Computed values

Task: estimate the transition-state theory on HSE06-D3(BJ)//r2SCAN+rVV10 result for (dimethylamino)dimethyl(3,3,3-trifluoropropyl)silane adsorbed on methylated amorphous SiO<sub>2</sub> with 2.8 Si-CH<sub>3</sub>/nm² and 1.4 OH/nm² (model of SiOCH) (at a gas pressure of 10 Pa, in a 1.45 nm² simulation cell) (remark: not checked against measurements; one patch of a glass that a learned potential made; the slab may have a lower form).
Answer: base-10 logarithm of the equilibrium fractional coverage of the intact adsorbate at 250 °C, without reactions -6.3